First-principles data

Compound; Symmetry; System; Theory; Remark; Density of states within about 0.4 eV of the Fermi level [states/eV per atom]
Ir₃Sn₇ intermetallic; Im3̄m; -; DFT-HSE06; -; 0.130
TiCoNi₂Al₄ intermetallic; P4/mmm; -; DFT-PBEsol; -; 0.580
MAX-phase Ta₂GaC; -; substitutional mercury on the gallium site, 1 of 8 replaced; r2SCAN+SOC; -; 0.354
TiPdZn₂ intermetallic; F4̄3m; neutral zinc-site vacancy (next to 4 Pd and 4 Zn), cell size N_atoms = 32; DFT-r2SCAN; -; 0.517
Ba4Nb3O10; I4/mmm; neutral Ba vacancy (12-fold site), 34-atom cell; DFT-PBEsol; -; 0.213
Pd₇Cu₄In intermetallic; P1̄; neutral palladium-site vacancy (site 2 of 4), cell size N_atoms = 24; HSEsol; -; 0.274
Ba6PtSb2; P31m; Pb substituting for Sb, 1 in 6; r2SCAN+SOC; -; 0.828
Cs₂KCdF₆ (cesium potassium cadmium fluoride); C2/m; neutral interstitial cadmium, cell size N_atoms = 30; DFT-PBEsol; -; 0.385
Hf₅S₆Se₂Te₂; Cm; neutral sulfur-site vacancy (site 3 of 6), cell size N_atoms = 30; rVV10; doubtful: it relaxed to a cell whose proportions differ from the given one's by over 8%; 0.358
Sn4S6SeTe; P3m1; Al substituting for Sn (site 4 of 4), 1 in 16; r2SCAN+D3(BJ); -; 0.213
LaIrSiN; P4/nmm; substitutional antimony on the silicon site, 1 of 8 replaced; r2SCAN+D3(BJ)-ATM+SOC; -; 0.296
Zr₄Pt₂Pd₂AlGa₃; Imm2; -; SG4; -; 0.636
Pd13Au3; Amm2; Zn substituting for Pd (site 1 of 7), 1 in 26; DFT-r2SCAN; -; 1.316
Zr₂PtNiGe₄ (zirconium platinum nickel germanide); Pm; neutral platinum-on-nickel antisite defect, cell size N_atoms = 32; HSEsol; -; 0.336
WMoC2; Imm2; -; HSE03; -; 0.150
YPd₄Zn₈ intermetallic; C2/m; substitutional magnesium on the zinc site (12-fold site), 1 of 16 replaced; SOGGA; -; 0.444